DFT results

HSE06 on r2SCAN+rVV10 geometries gives vacancy-compensated Fe-doped Hf0.5Zr0.5O2 (monoclinic, P21/c) with 6.25% Fe on cation sites and 1.56% vacancies on O sites (fully relaxed, single Hf15Zr15Fe2O63 SQS) (remark: not checked against measurements) an energy relative to the polar orthorhombic Pca2_1 phase of -68.4 meV per formula unit.
scalar-relativistic MP2 gives an isolated system of one neutral beryllium atom and one neutral antimony atom (lowest-energy state found, with respect to the isolated atoms) (remark: not checked against measurements) an E_int at R = 0.125 Å of 9320.6 eV, an E_int at R = 0.15 Å of 6804.2 eV, an E_int at R = 0.2 Å of 4034.2 eV, an E_int at R = 0.25 Å of 2555.4 eV, an E_int at R = 0.3 Å of 1686.4 eV and an E_int at R = 0.35 Å of 1160.6 eV.
TASK on r2SCAN geometries gives SnO2 (P42/mnm) heavily doped with W to 1.7×10²¹ cm⁻³ (6.25% substitution of Sn) (neutral dopants in a periodic supercell, undoped r2SCAN lattice parameters, without SOC) (remark: not checked against measurements; dopant states pin the Fermi level, so the carrier count is an estimate) a change in VBM energy due to doping, with the host atom cores as reference of -0.014 eV, a retained spectral weight at the valence band maximum (VBM) of 100 %, a W contribution to the valence band maximum of 0.0 %, a VBM exchange splitting ΔE_ex (minority − majority) of -0.006 eV, an energy shift of the bottom of the conduction band on doping, with the cores of the host atoms lined up of 0.162 eV and a Bloch character retained by the conduction band edge of 93 %.
a collision-limit estimate on r2SCAN-D4//PBE0-D3(BJ) gives the gas-phase reaction Ge(OEt)4 → Ge(OEt)3 + OEt (remark: not checked against measurements) an upper-bound log10 k(p→∞) at 200 °C, with k in s⁻¹ of -17.2, an upper-bound log10 k(p→∞) at 300 °C, with k in s⁻¹ of -10.5 and an upper-bound log10 k(p→∞) at 400 °C, with k in s⁻¹ of -5.7.